Simulation summary

compound & space group & functional & energy relative to the P31c phase [meV per atom] \\
\hline
gamma-Si3N4 & Fd-3m & LDA & 66.77 \\
gamma-germanium nitride & Fd-3m, #227 & PBE & 106.9 \\